First-principles data

| formula | system | functional | remark | formation energy from bulk corundum (α, R-3c) and free H2O molecules at 0 K [meV per cation] |
|---|---|---|---|---|
| isolated slab of 8 cation layers cleaved from bulk α-Al2O3 (corundum, R-3c) along the (01-12) plane | indexed on a 4.8 × 4.8 × 13.0 Å cell, with 2 H2O taken up on each face per 24 Å² cell | one-shot HSE06 on r²SCAN+rVV10 orbitals and geometries | not checked against measurements | -32.4 |